{"formula": "La3Nb2Ge2", "sg": "P4/nmm, no. 129", "xc": "r2SCAN", "remark": "the magnetic order is undecided", "magnetic moment per atom [μ_B/atom]": 0.18}
{"formula": "CsKFe2VO5(PO4)", "sg": "C2/m, no. 12", "xc": "r²SCAN+U", "magnetic moment per atom [μ_B/atom]": 0.00}
{"formula": "LiZrON", "sg": "Cmcm, no. 63", "xc": "r²SCAN+rVV10", "magnetic moment per atom [μ_B/atom]": 0.00}
{"formula": "Cr2NiIn", "sg": "R-3m, no. 166", "xc": "r2SCAN", "magnetic moment per atom [μ_B/atom]": 0.00}
{"formula": "NbCo", "sg": "R-3m, no. 166", "xc": "r2SCAN", "remark": "the magnetic order is undecided", "magnetic moment per atom [μ_B/atom]": 0.33}
{"formula": "La2Re3O9", "sg": "P-3c1, no. 165", "xc": "HSE06", "magnetic moment per atom [μ_B/atom]": 0.00}
{"formula": "Mg2Be2ON2", "sg": "R-3m, no. 166", "xc": "r²SCAN+rVV10", "magnetic moment per atom [μ_B/atom]": 0.00}
{"formula": "beta-GaAlO3", "xc": "r²SCANh", "magnetic moment per atom [μ_B/atom]": 0.00}
{"formula": "W2FeSn", "sg": "I4/mmm, no. 139", "xc": "r2SCAN", "magnetic moment per atom [μ_B/atom]": 0.00}
{"formula": "BaSr5As3", "sg": "P1, no. 1", "xc": "r2SCAN", "remark": "the magnetic order is undecided", "magnetic moment per atom [μ_B/atom]": 0.07}
{"formula": "Tl2Sn2TaO5", "sg": "P1, no. 1", "xc": "r2SCAN", "magnetic moment per atom [μ_B/atom]": 0.00}
{"formula": "AgGaSnO2", "sg": "P-1, no. 2", "xc": "r²SCAN+rVV10", "magnetic moment per atom [μ_B/atom]": 0.00}